LaLuFe2O6 in R32
functional: LAK
remark: doubtful: it includes the strain energy of another functional's geometry
energy of mixing from LaFeO3 and LuFeO3 in the R-3c structure: 13.80 meV/atom